Relaxed structures from a DFT study of these cases:
- a layer of atomic H on the Al-terminated Al3Ti(110) surface; 10.0 H atoms/nm²
- subsurface interstitial H under the Al-terminated Al3Ti(110) surface
- inward diffusion of H at the Al-terminated Al3Ti(110) surface
- outward diffusion of H at the Al-terminated Al3Ti(110) surface
- the transition state for diffusion of H into the Al-terminated Al3Ti(110) surface

They can include metastable forms, forms that only their symmetry keeps from distorting, and reference structures, such as a clean host or a free molecule. Many lattices were held, and may come from another functional. Learned potentials proposed many of the starting structures, and made any amorphous part.

A slab (42 Al, 7 H and 12 Ti atoms), relaxed in rev-vdW-DF2 with the first 18 atoms held:
61
Lattice="9.1961 0 0 -4.0263 7.6053 0 0 0 24.3" pbc="T T F"
Al 4.598 0 5.5
Al 6.992 1.268 5.5
Al 0.191 2.535 5.5
Al 2.585 3.803 5.5
Al 4.979 5.07 5.5
Al -1.823 6.338 5.5
Ti 0 0 6.854
Al 2.394 1.268 6.854
Ti 4.789 2.535 6.854
Al -2.013 3.803 6.854
Ti 0.381 5.07 6.854
Al 2.776 6.338 6.854
Al 4.598 0 8.209
Al 6.992 1.268 8.209
Al 0.191 2.535 8.209
Al 2.585 3.803 8.209
Al 4.979 5.07 8.209
Al -1.823 6.338 8.209
Al 0 0 9.569
Ti 2.392 1.27 9.622
Al 4.79 2.532 9.575
Ti -2.012 3.804 9.622
Al 0.383 5.068 9.566
Ti 2.772 6.343 9.624
Al 4.589 0.008 10.936
Al 6.989 1.275 10.941
Al 0.193 2.533 10.936
Al 2.588 3.802 10.923
Al 4.976 5.072 10.925
Al -1.825 6.344 10.932
Ti 9.183 0.009 12.281
Al 2.379 1.278 12.309
Ti 4.78 2.555 12.307
Al -2.008 3.815 12.308
Ti 0.379 5.092 12.276
Al 2.764 6.354 12.307
Al 0.173 2.533 13.645
Al 2.565 3.785 13.604
Al 5.01 5.063 13.605
Al -1.85 6.381 13.647
Al 4.58 0.038 13.652
Al 7.008 1.271 13.663
Al 0.278 5.243 14.943
Ti -1.987 3.851 15.038
Ti 2.723 6.309 15.015
Ti 2.357 1.339 15.056
Al 4.851 2.549 15.142
Al 5.11 7.575 15.078
H 3.612 4.76 15.234
H 1.742 5.231 16.3
Al -1.82 6.417 16.348
Al 4.564 0.06 16.37
Al 6.95 1.204 16.366
Al 0.171 2.358 16.38
H -0.615 3.949 16.366
Al 5.078 5.074 16.411
Al 2.664 3.646 16.453
H 2.67 0.626 16.688
H -0.318 6.503 17.41
H 8.22 1.595 17.554
H 3.92 4.304 17.557

A slab (42 Al, 7 H and 12 Ti atoms), relaxed in rev-vdW-DF2 with the first 18 atoms held:
61
Lattice="9.1961 0 0 -4.0263 7.6053 0 0 0 24.3" pbc="T T F"
Al 4.598 0 5.5
Al 6.992 1.268 5.5
Al 0.191 2.535 5.5
Al 2.585 3.803 5.5
Al 4.979 5.07 5.5
Al -1.823 6.338 5.5
Ti 0 0 6.854
Al 2.394 1.268 6.854
Ti 4.789 2.535 6.854
Al -2.013 3.803 6.854
Ti 0.381 5.07 6.854
Al 2.776 6.338 6.854
Al 4.598 0 8.209
Al 6.992 1.268 8.209
Al 0.191 2.535 8.209
Al 2.585 3.803 8.209
Al 4.979 5.07 8.209
Al -1.823 6.338 8.209
Ti 2.392 1.272 9.623
Al 4.788 2.535 9.57
Ti 7.18 3.806 9.622
Al 0.382 5.069 9.568
Ti 2.774 6.34 9.625
Al -4.026 7.604 9.567
Al 4.596 0.003 10.935
Al 6.991 1.273 10.934
Al 0.186 2.537 10.93
Al 2.584 3.807 10.937
Al 4.973 5.076 10.941
Al -1.824 6.346 10.927
Ti 9.186 0.018 12.27
Al 2.38 1.297 12.305
Ti 4.784 2.552 12.281
Al -2.028 3.834 12.308
Ti 0.37 5.087 12.277
Al 2.763 6.356 12.323
Al 4.583 0.044 13.65
Al 6.998 1.284 13.645
Al 0.178 2.556 13.634
Al -1.849 6.371 13.634
Al 2.596 3.817 13.652
Al 4.975 5.061 13.663
Al 9.144 0.071 14.991
Ti 2.351 1.314 15.044
Al 4.811 2.565 15.038
Ti -1.986 3.862 15.029
Al 0.293 5.261 14.953
Ti 2.762 6.328 15.079
Al 6.929 1.281 16.338
H 1.824 5.226 16.343
Al -1.842 6.401 16.34
Al 4.551 0.051 16.367
Al 0.185 2.377 16.384
Al 2.678 3.645 16.403
H -0.612 3.969 16.357
Al 5.059 4.917 16.432
H 4.116 6.437 16.41
H 2.759 0.647 16.668
H -0.375 6.479 17.411
H 8.236 1.579 17.526
H 3.927 4.128 17.593

A slab (42 Al, 7 H and 12 Ti atoms), relaxed in rev-vdW-DF2 with the first 18 atoms held:
61
Lattice="9.1961 0 0 -4.0263 7.6053 0 0 0 24.3" pbc="T T F"
Al 4.598 0 5.5
Al 6.992 1.268 5.5
Al 0.191 2.535 5.5
Al 2.585 3.803 5.5
Al 4.979 5.07 5.5
Al -1.823 6.338 5.5
Ti 0 0 6.854
Al 2.394 1.268 6.854
Ti 4.789 2.535 6.854
Al -2.013 3.803 6.854
Ti 0.381 5.07 6.854
Al 2.776 6.338 6.854
Al 4.598 0 8.209
Al 6.992 1.268 8.209
Al 0.191 2.535 8.209
Al 2.585 3.803 8.209
Al 4.979 5.07 8.209
Al -1.823 6.338 8.209
Al 0 0.001 9.57
Ti 2.392 1.271 9.625
Al 4.792 2.532 9.578
Ti -2.01 3.804 9.629
Al 0.384 5.068 9.56
Ti 2.773 6.344 9.621
Al 4.59 0.01 10.937
Al 6.991 1.277 10.945
Al 0.194 2.536 10.941
Al 2.591 3.802 10.92
Al 4.98 5.069 10.925
Al -1.824 6.343 10.931
Ti 0.384 5.097 12.25
Ti 9.184 0.012 12.28
Al 2.38 1.277 12.317
Ti 4.78 2.55 12.315
Al -2.002 3.809 12.323
Al 2.767 6.356 12.298
Al 2.57 3.779 13.598
Al 5.003 5.064 13.604
Al -1.854 6.381 13.641
Al 4.582 0.017 13.659
Al 7.009 1.266 13.679
Al 0.168 2.552 13.673
Al 0.292 5.183 14.922
Ti 2.731 6.295 14.995
Ti 2.347 1.323 15.068
Ti -2.001 3.836 15.076
Al 5.118 7.563 15.078
Al 4.837 2.534 15.164
H 3.606 4.745 15.241
H 1.727 5.235 16.275
Al -1.781 6.368 16.341
Al 4.573 0.042 16.371
Al 6.944 1.163 16.383
Al 0.127 2.396 16.381
Al 5.061 5.068 16.411
Al 2.643 3.64 16.457
H 2.623 0.564 16.688
H -1.035 3.667 16.67
H -0.276 6.498 17.42
H 8.241 1.437 17.529
H 3.887 4.306 17.56

A slab (42 Al, 7 H and 12 Ti atoms), relaxed in rev-vdW-DF2 with the first 18 atoms held:
61
Lattice="9.1961 0 0 -4.0263 7.6053 0 0 0 24.3" pbc="T T F"
Al 4.598 0 5.5
Al 6.992 1.268 5.5
Al 0.191 2.535 5.5
Al 2.585 3.803 5.5
Al 4.979 5.07 5.5
Al -1.823 6.338 5.5
Ti 0 0 6.854
Al 2.394 1.268 6.854
Ti 4.789 2.535 6.854
Al -2.013 3.803 6.854
Ti 0.381 5.07 6.854
Al 2.776 6.338 6.854
Al 4.598 0 8.209
Al 6.992 1.268 8.209
Al 0.191 2.535 8.209
Al 2.585 3.803 8.209
Al 4.979 5.07 8.209
Al -1.823 6.338 8.209
Ti 2.389 1.279 9.636
Al 4.805 2.524 9.565
Ti -2.008 3.807 9.629
Al 0.382 5.069 9.568
Ti 2.771 6.334 9.63
Al 5.172 7.588 9.565
Al 4.6 0.005 10.933
Al 6.983 1.269 10.94
Al 0.167 2.507 10.904
Al 2.629 3.808 10.905
Al 4.989 5.082 10.941
Al -1.823 6.341 10.934
Ti -0.008 0.032 12.276
Al 2.414 1.237 12.315
Ti 4.775 2.56 12.275
Al -2.017 3.809 12.311
Ti 0.374 5.094 12.273
Al 2.78 6.353 12.308
H 1.239 3.525 12.369
Al 4.585 0.01 13.674
Al 6.978 1.282 13.658
Al 0.146 2.504 13.73
Al 2.646 3.82 13.728
Al 4.981 5.092 13.657
Al -1.818 6.358 13.675
Ti 2.379 1.295 15.02
Ti -2.013 3.823 15.026
Ti 2.759 6.346 15.02
Al 9.172 0.02 15.082
Al 4.788 2.56 15.083
Al 0.361 5.107 15.079
Al 4.58 0.02 16.375
Al 6.995 1.284 16.365
Al 0.171 2.562 16.415
Al 2.575 3.831 16.409
Al 4.963 5.08 16.364
Al -1.828 6.37 16.377
H 2.739 0.603 16.648
H 3.123 5.657 16.647
H 7.536 3.126 16.651
H -0.371 6.489 17.448
H 8.44 1.413 17.466
H 4.046 3.95 17.458

A slab (42 Al, 7 H and 12 Ti atoms), relaxed in rev-vdW-DF2 with the first 18 atoms held:
61
Lattice="9.1961 0 0 -4.0263 7.6053 0 0 0 24.3" pbc="T T F"
Al 4.598 0 5.5
Al 6.992 1.268 5.5
Al 0.191 2.535 5.5
Al 2.585 3.803 5.5
Al 4.979 5.07 5.5
Al -1.823 6.338 5.5
Ti 0 0 6.854
Al 2.394 1.268 6.854
Ti 4.789 2.535 6.854
Al -2.013 3.803 6.854
Ti 0.381 5.07 6.854
Al 2.776 6.338 6.854
Al 4.598 0 8.209
Al 6.992 1.268 8.209
Al 0.191 2.535 8.209
Al 2.585 3.803 8.209
Al 4.979 5.07 8.209
Al -1.823 6.338 8.209
Al 0.001 0.004 9.574
Ti 2.402 1.268 9.616
Al 4.789 2.538 9.571
Ti 7.178 3.81 9.631
Al 0.373 5.106 9.565
Ti 2.775 6.337 9.632
Al 6.99 1.273 10.941
Al 0.16 2.604 10.868
Al 2.574 3.793 10.947
Al 4.976 5.068 10.941
Al -1.825 6.337 10.941
Al 0.59 7.599 10.939
Ti 0.001 0.026 12.288
Al 2.491 1.178 12.318
H 0.625 1.685 12.331
Ti 4.782 2.557 12.275
Al -2.021 3.82 12.323
Ti 0.376 5.09 12.29
Al 2.775 6.342 12.322
Al 4.602 -0.001 13.691
Al 6.987 1.291 13.674
Al 2.578 3.808 13.674
Al 4.963 5.075 13.682
Al -1.821 6.353 13.694
Al 0.146 2.617 13.798
Ti 2.39 1.29 15.047
Ti -2.024 3.831 15.05
Ti 2.763 6.365 15.044
Al -0.015 0.051 15.091
Al 4.771 2.572 15.065
Al 0.354 5.141 15.114
Al 4.581 0.031 16.408
Al 6.991 1.301 16.381
Al 2.58 3.838 16.382
Al 4.963 5.096 16.385
Al -1.835 6.377 16.407
Al 0.179 2.571 16.458
H 2.778 0.606 16.662
H 7.488 3.106 16.677
H 3.154 5.671 16.663
H 4.05 3.935 17.438
H -0.734 1.422 17.483
H -0.378 6.499 17.488

A slab (42 Al, 7 H and 12 Ti atoms), relaxed in rev-vdW-DF2 with the first 18 atoms held:
61
Lattice="9.1961 0 0 -4.0263 7.6053 0 0 0 24.3" pbc="T T F"
Al 4.598 0 5.5
Al 6.992 1.268 5.5
Al 0.191 2.535 5.5
Al 2.585 3.803 5.5
Al 4.979 5.07 5.5
Al -1.823 6.338 5.5
Ti 0 0 6.854
Al 2.394 1.268 6.854
Ti 4.789 2.535 6.854
Al -2.013 3.803 6.854
Ti 0.381 5.07 6.854
Al 2.776 6.338 6.854
Al 4.598 0 8.209
Al 6.992 1.268 8.209
Al 0.191 2.535 8.209
Al 2.585 3.803 8.209
Al 4.979 5.07 8.209
Al -1.823 6.338 8.209
Ti 2.387 1.281 9.635
Al 4.803 2.524 9.566
Ti -2.008 3.806 9.628
Al 0.383 5.067 9.569
Ti 2.77 6.335 9.628
Al 5.171 7.588 9.565
Al 4.593 0.007 10.931
Al 6.98 1.268 10.941
Al 0.165 2.501 10.902
Al 2.628 3.805 10.902
Al 4.987 5.081 10.941
Al -1.825 6.346 10.931
Ti -0.011 0.024 12.285
Al 2.407 1.245 12.32
Ti 4.776 2.557 12.285
Al 7.172 3.82 12.313
Ti 0.37 5.092 12.287
Al 2.767 6.357 12.313
H 1.209 3.505 12.401
Al 6.986 1.27 13.65
Al 4.982 5.077 13.649
Al 4.586 0.045 13.66
Al 0.149 2.484 13.705
Al 2.651 3.81 13.704
Al -1.854 6.374 13.66
Ti 2.361 1.331 15.04
Ti -1.961 3.843 15.021
Al 0.28 5.26 14.973
Ti 2.713 6.318 15.02
Al 4.858 2.573 15.103
Al 5.1 7.57 15.102
Al 6.966 1.228 16.349
H -0.566 3.976 16.33
Al 5.026 5.071 16.347
H 1.812 5.238 16.326
Al 4.555 0.059 16.37
Al 0.222 2.368 16.423
Al 2.706 3.683 16.422
Al -1.846 6.406 16.371
H 2.72 0.652 16.677
H -0.371 6.491 17.421
H 8.244 1.638 17.561
H 3.968 4.247 17.561

A slab (42 Al, 7 H and 12 Ti atoms), relaxed in rev-vdW-DF2 with the first 18 atoms held:
61
Lattice="9.1961 0 0 -4.0263 7.6053 0 0 0 24.3" pbc="T T F"
Al 4.598 0 5.5
Al 6.992 1.268 5.5
Al 0.191 2.535 5.5
Al 2.585 3.803 5.5
Al 4.979 5.07 5.5
Al -1.823 6.338 5.5
Ti 0 0 6.854
Al 2.394 1.268 6.854
Ti 4.789 2.535 6.854
Al -2.013 3.803 6.854
Ti 0.381 5.07 6.854
Al 2.776 6.338 6.854
Al 4.598 0 8.209
Al 6.992 1.268 8.209
Al 0.191 2.535 8.209
Al 2.585 3.803 8.209
Al 4.979 5.07 8.209
Al -1.823 6.338 8.209
Ti 2.382 1.272 9.637
Al 4.773 2.546 9.569
Ti -2.01 3.799 9.631
Al 0.379 5.093 9.551
Ti 2.779 6.345 9.631
Al -4.023 7.599 9.57
Al 4.58 0.002 10.938
Al 6.946 1.268 10.906
Al 0.215 2.573 10.896
Al 2.599 3.81 10.94
Al 4.976 5.07 10.94
Al -1.825 6.35 10.934
Ti 0.369 5.083 12.233
Ti -0.006 0.014 12.291
Al 2.387 1.294 12.329
H -0.826 1.605 12.264
Ti 4.791 2.539 12.292
Al -2.044 3.864 12.316
Al 2.764 6.35 12.313
Al 4.582 0.016 13.651
Al 6.971 1.281 13.731
Al 0.201 2.593 13.713
Al 2.593 3.826 13.659
Al 4.959 5.052 13.69
Al -1.835 6.36 13.666
Al 0.335 5.171 14.936
Ti -1.98 3.808 15.033
Ti 2.746 6.33 15.03
Ti 2.356 1.318 15.061
Al 4.813 2.563 15.124
Al 5.124 7.592 15.119
Al 6.947 1.228 16.406
Al 0.165 2.449 16.417
Al 2.643 3.784 16.382
Al 5.033 5.082 16.386
Al -1.802 6.331 16.372
Al 0.554 7.587 16.359
H 2.732 0.563 16.659
H -1.098 3.646 16.657
H 2.422 5.505 16.656
H -0.346 6.443 17.433
H 8.269 1.478 17.547
H 4.077 4.118 17.506
